Relaxed structures from a DFT study of interstitial O at the perfect basal screw dislocation in GaN (P63mc)

They can include metastable forms and reference structures, such as a clean host or a free molecule. Learned potentials proposed many of the starting structures, and made any amorphous part.

The defect in the dipole's cell (Ga288N288O, charge -2), relaxed in r2SCAN:
577
Lattice="16.6421 -15.5336 1.5917 16.5744 15.5336 -1.592 0 0 12.7345" pbc="T T T"
N 23.257 7.448 -0.644
Ga 10.362 8.088 -0.643
Ga 23.274 5.476 -0.511
N 12.202 7.451 -0.48
Ga 21.427 8.09 -0.477
N 21.429 10.049 -0.478
Ga 12.191 10.695 -0.514
Ga 12.219 5.504 -0.411
N 17.729 7.463 -0.382
Ga 15.892 8.099 -0.39
N 15.891 10.048 -0.412
Ga 17.73 10.685 -0.395
N 15.9 4.87 -0.289
N 21.423 4.872 -0.332
Ga 17.739 5.511 -0.282
N 17.726 12.635 -0.336
Ga 15.882 13.275 -0.327
N 12.201 2.264 -0.164
N 23.198 2.245 -0.115
N 17.714 2.279 -0.072
Ga 15.89 2.92 -0.109
Ga 21.409 2.91 -0.1
Ga 29.806 2.918 0.092
N 15.921 -0.311 0.164
Ga 12.237 0.318 0.198
Ga 17.757 0.332 0.156
N 3.867 2.272 0.193
N 17.768 -2.898 0.34
Ga 15.933 -2.26 0.314
N 21.439 -0.323 0.265
N 12.246 -2.909 0.4
Ga 21.463 -2.263 0.437
N 10.425 -0.325 0.388
Ga 23.282 0.342 0.386
Ga 10.41 -2.271 0.542
Ga 23.311 -4.843 0.643
N 23.295 -2.9 0.618
Ga 7.612 2.898 0.553
N 7.617 4.846 0.6
Ga 26.03 5.491 0.604
N 10.412 -5.485 0.665
N 27.005 -5.503 0.901
N 9.431 7.436 0.937
Ga 24.193 8.075 0.921
Ga 6.696 -4.85 0.959
N 6.686 -2.892 0.973
Ga 26.975 -2.201 0.994
Ga 9.446 5.488 0.96
N 26.963 -0.263 1.082
N 24.199 4.868 1.087
N 20.49 7.465 1.131
Ga 13.129 8.094 1.117
N 13.129 10.038 1.078
Ga 20.498 10.679 1.127
N 28.822 -2.893 1.156
Ga 4.848 -2.273 1.174
N 13.145 4.861 1.207
N 14.969 7.458 1.202
Ga 18.655 8.097 1.203
N 18.655 10.05 1.191
Ga 14.962 10.688 1.177
N 14.96 12.635 1.246
Ga 6.644 0.344 1.311
Ga 28.786 0.316 1.321
N 9.393 2.246 1.252
Ga 27.002 2.963 1.311
N 18.653 4.876 1.321
Ga 14.98 5.508 1.287
Ga 20.498 5.51 1.254
Ga 18.65 13.27 1.264
N 4.836 -0.32 1.378
N 32.53 -0.311 1.409
Ga 13.134 2.915 1.418
Ga 1.139 0.33 1.453
N 14.963 2.275 1.498
N 20.435 2.276 1.518
Ga 18.63 2.923 1.505
Ga 24.02 2.922 1.46
N 28.789 2.275 1.616
N 15.05 -13.263 1.669
Ga 18.687 -12.613 1.729
Ga 14.998 0.326 1.739
N 13.171 -0.32 1.805
N 18.668 -0.315 1.773
Ga 20.507 0.335 1.812
Ga 4.799 2.921 1.824
N 13.221 -10.666 1.942
N 18.711 -10.662 1.892
Ga 15.042 -10.022 1.89
N 15.009 -2.901 1.92
Ga 18.693 -2.262 1.927
Ga 20.544 -10.024 1.984
N 15.026 -8.07 1.979
Ga 18.704 -7.436 2.001
N 18.699 -5.489 2.001
Ga 15.017 -4.851 1.997
N 20.523 -2.912 2.023
Ga 13.17 -2.269 1.966
Ga 9.443 0.317 1.97
N 6.593 2.236 2.015
N 20.541 -8.078 2.085
Ga 13.183 -7.436 2.053
N 13.18 -5.486 2.079
Ga 20.542 -4.855 2.073
N 24.205 -0.326 2.077
O 25.575 2.252 2.125
N 27.018 4.813 2.105
N 9.458 -8.085 2.225
N 9.46 -2.908 2.175
Ga 24.225 -2.249 2.235
Ga 6.668 5.484 2.183
Ga 24.235 -7.456 2.289
N 24.234 -5.513 2.253
Ga 9.47 -4.863 2.269
N 7.631 -5.494 2.529
Ga 26.069 -4.857 2.474
N 26.047 -2.927 2.527
N 23.254 7.449 2.545
Ga 10.362 8.085 2.543
Ga 7.637 -2.262 2.554
N 10.392 4.848 2.595
Ga 23.259 5.489 2.696
N 12.205 7.452 2.705
Ga 21.423 8.09 2.708
N 21.428 10.048 2.705
Ga 12.207 10.668 2.669
N 3.916 -2.9 2.766
Ga 29.754 -2.25 2.773
N 7.683 -0.315 2.757
Ga 25.95 0.483 2.751
Ga 10.38 2.907 2.841
Ga 12.221 5.504 2.774
N 17.729 7.464 2.803
Ga 15.891 8.099 2.794
N 15.89 10.048 2.77
Ga 17.729 10.685 2.788
N 17.726 12.636 2.847
N 29.766 -0.3 2.899
N 15.898 4.869 2.896
N 21.403 4.882 2.856
Ga 17.737 5.512 2.905
Ga 15.881 13.277 2.852
N 2.075 -0.314 3.018
Ga 3.899 0.336 3.016
Ga 31.58 0.336 3.009
N 12.203 2.264 3.02
N 23.057 2.242 3.093
N 17.709 2.279 3.123
Ga 15.885 2.919 3.08
Ga 21.316 2.926 3.114
N 17.761 -13.257 3.296
Ga 15.924 -12.615 3.294
N 15.917 -0.314 3.349
Ga 17.752 0.33 3.343
Ga 29.653 2.917 3.295
Ga 12.238 0.318 3.382
N 3.865 2.272 3.374
N 15.954 -10.664 3.471
Ga 17.784 -10.023 3.49
N 17.766 -2.902 3.526
Ga 15.93 -2.262 3.499
N 21.389 -0.339 3.453
N 21.471 -10.663 3.577
Ga 12.251 -10.039 3.554
N 12.246 -8.079 3.64
N 17.781 -8.074 3.584
Ga 15.94 -7.438 3.575
N 15.939 -5.487 3.589
Ga 17.778 -4.85 3.586
N 12.243 -2.917 3.583
Ga 21.448 -2.277 3.622
N 10.426 -0.326 3.571
Ga 23.216 0.32 3.572
Ga 21.468 -7.448 3.694
N 21.461 -5.503 3.681
Ga 12.242 -4.867 3.675
Ga 10.41 -2.272 3.725
Ga 7.614 2.898 3.736
Ga 10.395 -7.472 3.813
N 10.405 -5.508 3.844
Ga 23.303 -4.865 3.825
N 23.275 -2.932 3.801
N 7.619 4.846 3.785
Ga 26.043 5.409 3.792
N 23.304 -8.101 3.863
N 27.006 -5.504 4.088
Ga 6.698 -4.858 4.142
Ga 27.006 -2.3 4.142
Ga 9.447 5.489 4.144
N 9.432 7.437 4.123
Ga 24.208 8.067 4.105
N 6.687 -2.898 4.156
N 27.06 -0.422 4.194
N 28.858 -2.937 4.337
N 24.215 4.81 4.258
N 20.489 7.468 4.319
Ga 13.131 8.092 4.306
N 13.132 10.035 4.274
Ga 20.499 10.678 4.311
Ga 4.85 -2.275 4.357
N 25.706 1.773 4.436
N 9.394 2.245 4.435
N 13.146 4.861 4.393
Ga 20.494 5.515 4.45
N 14.971 7.457 4.388
Ga 18.655 8.099 4.388
N 18.656 10.051 4.373
Ga 14.965 10.685 4.362
N 14.967 12.633 4.431
Ga 18.652 13.27 4.445
Ga 6.646 0.343 4.494
Ga 28.794 0.317 4.514
N 18.651 4.876 4.509
Ga 14.982 5.508 4.473
N 4.838 -0.322 4.56
N 32.529 -0.307 4.581
Ga 1.139 0.331 4.631
Ga 24.131 2.812 4.582
Ga 13.134 2.915 4.604
N 14.963 2.276 4.688
N 20.419 2.274 4.741
Ga 18.619 2.924 4.709
N 14.957 -13.247 4.846
Ga 18.684 -12.612 4.905
Ga 14.996 0.325 4.925
N 28.773 2.275 4.9
N 13.17 -0.321 4.989
N 18.658 -0.317 4.965
Ga 20.493 0.331 5.01
Ga 4.802 2.923 5.003
N 13.176 -10.667 5.127
N 18.709 -10.662 5.073
Ga 15.008 -10.032 5.069
N 15.007 -2.904 5.104
Ga 13.168 -2.272 5.149
Ga 18.689 -2.263 5.114
Ga 20.542 -10.024 5.168
N 15.013 -8.077 5.161
Ga 13.169 -7.446 5.228
Ga 18.702 -7.436 5.184
N 18.698 -5.489 5.186
Ga 15.011 -4.854 5.178
N 20.52 -2.911 5.218
N 24.156 -0.4 5.249
Ga 9.444 0.316 5.153
N 6.595 2.236 5.197
N 20.539 -8.079 5.272
N 13.175 -5.494 5.257
Ga 20.541 -4.855 5.26
Ga 26.923 2.921 5.292
N 9.462 -8.129 5.409
N 24.235 -5.506 5.444
Ga 9.472 -4.867 5.449
N 9.461 -2.911 5.356
Ga 24.21 -2.296 5.413
N 27.011 4.885 5.363
Ga 6.67 5.486 5.366
Ga 24.236 -7.452 5.476
N 7.635 -5.5 5.711
Ga 26.074 -4.855 5.668
N 26.056 -2.92 5.719
Ga 7.637 -2.264 5.736
Ga 25.975 0.352 5.69
N 23.263 7.445 5.721
Ga 10.364 8.088 5.729
N 10.391 4.848 5.779
Ga 12.196 10.69 5.85
N 3.917 -2.901 5.949
Ga 29.761 -2.258 5.95
N 7.684 -0.317 5.94
Ga 23.28 5.479 5.861
N 12.203 7.45 5.89
Ga 21.432 8.089 5.891
N 21.43 10.047 5.888
Ga 10.379 2.907 6.025
N 21.424 4.875 6.035
Ga 12.22 5.504 5.958
N 17.731 7.464 5.989
Ga 15.893 8.099 5.979
N 15.894 10.048 5.955
Ga 17.732 10.684 5.973
N 17.731 12.635 6.031
Ga 15.889 13.273 6.035
N 29.782 -0.311 6.084
N 15.901 4.87 6.084
Ga 17.742 5.512 6.095
N 2.078 -0.313 6.197
Ga 3.902 0.336 6.197
Ga 31.598 0.33 6.191
N 12.202 2.264 6.205
N 17.71 2.281 6.324
N 23.158 2.252 6.266
Ga 15.887 2.92 6.272
Ga 21.386 2.919 6.29
Ga 15.914 -12.613 6.446
N 17.755 -13.255 6.465
N 15.916 -0.313 6.536
Ga 17.749 0.332 6.534
Ga 29.765 2.93 6.468
N 15.947 -10.662 6.642
N 21.417 -0.322 6.642
Ga 12.237 0.317 6.565
N 3.869 2.272 6.551
Ga 17.779 -10.022 6.666
N 17.764 -2.9 6.713
Ga 15.929 -2.262 6.682
Ga 23.257 0.342 6.748
N 21.473 -10.662 6.759
Ga 12.252 -10.024 6.752
N 12.249 -8.068 6.829
N 17.778 -8.073 6.766
Ga 15.938 -7.436 6.751
N 15.938 -5.486 6.769
Ga 17.777 -4.848 6.77
N 12.243 -2.916 6.765
Ga 21.456 -2.263 6.809
N 10.425 -0.327 6.755
Ga 21.47 -7.444 6.878
N 21.466 -5.498 6.866
Ga 12.241 -4.867 6.854
Ga 10.41 -2.273 6.907
N 26.005 2.494 6.939
Ga 7.614 2.899 6.92
N 23.306 -8.097 7.048
Ga 10.393 -7.475 6.99
N 10.405 -5.508 7.024
Ga 23.307 -4.854 7.022
N 23.283 -2.916 7.013
N 7.619 4.847 6.968
Ga 26.048 5.477 7.02
N 27.008 -5.502 7.275
Ga 6.7 -4.859 7.324
N 6.687 -2.898 7.338
Ga 26.992 -2.212 7.326
Ga 9.447 5.491 7.328
N 9.433 7.439 7.307
Ga 24.202 8.07 7.293
N 26.999 -0.262 7.366
N 28.832 -2.9 7.515
Ga 4.85 -2.275 7.54
N 24.213 4.907 7.46
N 20.499 7.464 7.502
Ga 13.128 8.099 7.487
N 13.129 10.045 7.451
Ga 14.966 10.686 7.545
Ga 20.501 10.678 7.495
N 9.393 2.246 7.618
N 13.145 4.862 7.577
Ga 20.519 5.509 7.633
N 14.968 7.46 7.571
Ga 18.662 8.096 7.572
N 18.658 10.049 7.558
N 14.968 12.633 7.612
Ga 18.652 13.269 7.631
N 4.837 -0.322 7.744
Ga 6.645 0.343 7.677
Ga 28.819 0.353 7.672
Ga 24.287 2.929 7.687
N 18.67 4.877 7.694
Ga 14.98 5.51 7.657
N 32.544 -0.312 7.764
Ga 1.152 0.33 7.813
Ga 13.132 2.916 7.789
N 14.96 2.276 7.873
N 20.475 2.286 7.924
Ga 18.658 2.924 7.893
N 15.026 -13.254 8.03
Ga 18.69 -12.61 8.076
N 18.675 -0.31 8.148
Ga 14.995 0.326 8.11
N 28.899 2.297 8.064
N 18.711 -10.659 8.248
N 13.169 -0.32 8.173
Ga 20.513 0.344 8.194
Ga 4.8 2.923 8.186
N 13.204 -10.649 8.311
Ga 15.029 -10.018 8.251
Ga 20.544 -10.021 8.347
N 15.023 -8.065 8.345
N 15.008 -2.899 8.288
Ga 13.169 -2.27 8.331
Ga 18.694 -2.258 8.297
Ga 9.443 0.316 8.337
Ga 27.103 3.042 8.303
Ga 13.181 -7.427 8.406
Ga 18.704 -7.433 8.364
N 13.179 -5.479 8.438
N 18.701 -5.485 8.368
Ga 15.015 -4.848 8.36
Ga 20.544 -4.847 8.443
N 20.525 -2.901 8.401
N 24.263 -0.286 8.421
N 6.593 2.236 8.379
N 20.541 -8.075 8.455
N 9.461 -2.91 8.539
Ga 6.669 5.488 8.548
N 9.466 -8.078 8.607
N 24.245 -5.5 8.629
Ga 9.471 -4.867 8.631
Ga 24.244 -2.227 8.593
N 27.062 4.977 8.578
Ga 24.24 -7.447 8.661
Ga 26.078 -4.833 8.845
N 7.632 -5.495 8.897
N 26.071 -2.888 8.896
Ga 7.638 -2.263 8.918
N 23.265 7.456 8.921
Ga 10.361 8.096 8.91
Ga 26.074 0.434 8.972
N 10.39 4.849 8.962
Ga 12.201 10.688 9.034
N 3.918 -2.901 9.133
Ga 29.764 -2.255 9.128
N 7.683 -0.316 9.123
Ga 12.218 5.508 9.141
Ga 23.297 5.484 9.072
N 12.202 7.457 9.073
Ga 21.434 8.09 9.078
N 15.891 10.049 9.139
N 21.43 10.049 9.073
N 29.789 -0.311 9.248
Ga 10.377 2.907 9.208
N 21.445 4.879 9.23
N 17.731 7.464 9.17
Ga 15.893 8.099 9.162
Ga 17.731 10.684 9.156
N 17.727 12.635 9.215
Ga 15.883 13.271 9.223
N 15.903 4.871 9.264
Ga 17.744 5.512 9.273
N 2.077 -0.314 9.386
Ga 3.902 0.336 9.383
Ga 31.613 0.326 9.369
N 12.2 2.263 9.388
N 23.287 2.293 9.448
Ga 15.893 2.921 9.449
N 17.718 2.281 9.493
Ga 21.474 2.92 9.47
N 17.79 -13.258 9.647
Ga 15.966 -12.608 9.625
Ga 29.865 2.938 9.624
N 15.921 -0.31 9.718
Ga 12.236 0.317 9.749
Ga 17.756 0.334 9.714
N 3.873 2.272 9.738
N 26.075 2.284 9.712
N 15.966 -10.657 9.822
Ga 17.794 -10.018 9.848
N 21.455 -0.31 9.815
N 21.472 -10.661 9.941
Ga 12.302 -9.976 9.942
N 17.785 -8.069 9.949
Ga 15.946 -7.429 9.935
N 12.245 -2.909 9.949
N 17.767 -2.896 9.894
Ga 15.932 -2.259 9.865
N 10.424 -0.326 9.938
Ga 23.289 0.379 9.924
N 12.27 -8.031 10.014
N 15.941 -5.479 9.953
N 21.474 -5.49 10.047
Ga 12.248 -4.858 10.04
Ga 17.78 -4.844 9.952
Ga 21.47 -2.254 9.987
Ga 21.473 -7.438 10.06
Ga 10.41 -2.273 10.09
Ga 7.611 2.898 10.104
N 23.307 -8.096 10.23
Ga 10.408 -7.445 10.176
N 10.411 -5.486 10.211
Ga 23.315 -4.837 10.197
N 23.302 -2.891 10.174
N 7.617 4.846 10.151
Ga 26.073 5.542 10.2
N 27.006 -5.49 10.456
Ga 6.699 -4.853 10.507
N 6.687 -2.893 10.522
Ga 27.007 -2.235 10.524
Ga 9.445 5.491 10.51
N 9.431 7.44 10.488
Ga 24.2 8.095 10.48
N 27.044 -0.31 10.584
N 13.126 10.047 10.639
N 28.847 -2.905 10.699
Ga 4.85 -2.274 10.725
N 24.278 4.863 10.654
N 20.492 7.463 10.683
Ga 13.127 8.101 10.672
N 18.657 10.05 10.742
Ga 14.963 10.686 10.73
Ga 20.499 10.679 10.678
N 9.391 2.246 10.802
N 13.145 4.862 10.758
Ga 14.98 5.511 10.838
Ga 20.507 5.507 10.808
N 14.967 7.461 10.753
Ga 18.658 8.097 10.754
N 14.962 12.633 10.8
Ga 18.65 13.269 10.816
N 4.836 -0.321 10.93
Ga 6.644 0.344 10.862
Ga 28.854 0.321 10.852
N 18.663 4.874 10.873
N 32.534 -0.314 10.957
Ga 1.145 0.328 11.002
N 14.961 2.276 11.05
Ga 13.133 2.916 10.969
Ga 24.443 2.869 10.965
N 20.478 2.276 11.069
Ga 18.661 2.921 11.059
Ga 27.205 2.957 11.129
N 15.095 -13.261 11.206
N 28.984 2.267 11.178
Ga 18.695 -12.611 11.269
N 18.684 -0.311 11.325
Ga 14.996 0.327 11.291
N 18.713 -10.66 11.436
Ga 15.058 -10.01 11.437
N 13.17 -0.318 11.356
Ga 20.525 0.337 11.367
Ga 4.798 2.922 11.374
N 13.241 -10.646 11.489
Ga 20.546 -10.021 11.532
N 15.034 -8.06 11.53
Ga 18.706 -7.432 11.549
Ga 15.02 -4.845 11.546
N 15.01 -2.897 11.471
Ga 13.171 -2.268 11.516
Ga 18.699 -2.258 11.478
Ga 9.443 0.316 11.521
N 20.543 -8.074 11.636
Ga 13.193 -7.418 11.599
N 13.183 -5.472 11.627
N 18.704 -5.484 11.551
Ga 20.546 -4.847 11.623
N 20.531 -2.901 11.575
N 24.262 -0.293 11.6
N 6.592 2.237 11.565
N 9.461 -2.904 11.725
N 27.083 4.894 11.688
Ga 6.668 5.485 11.731
N 9.467 -8.04 11.793
Ga 24.238 -7.444 11.842
N 24.242 -5.496 11.808
Ga 9.474 -4.859 11.818
Ga 24.242 -2.23 11.775
Ga 26.077 -4.832 12.033
N 7.632 -5.478 12.083
N 26.068 -2.889 12.088
Ga 7.637 -2.262 12.104
N 10.39 4.848 12.144
Ga 26.081 0.395 12.16
N 3.916 -2.9 12.317
Ga 29.756 -2.258 12.323
N 7.683 -0.315 12.308
N 26.06 2.316 12.406
Ga 10.378 2.907 12.391
N 29.77 -0.314 12.457
N 2.075 -0.314 12.573
Ga 3.899 0.336 12.568
Ga 31.595 0.322 12.565
N 17.789 -13.26 12.842
Ga 15.965 -12.614 12.832
N 15.969 -10.662 13.018
Ga 17.796 -10.02 13.038
N 21.47 -10.662 13.127
Ga 12.307 -9.996 13.112
N 17.787 -8.071 13.134
Ga 15.948 -7.43 13.125
N 15.942 -5.481 13.139
Ga 17.781 -4.846 13.136
N 12.268 -8.046 13.195
Ga 21.471 -7.442 13.244
N 21.47 -5.495 13.23
Ga 12.25 -4.857 13.228
N 23.305 -8.1 13.41
Ga 10.414 -7.441 13.366
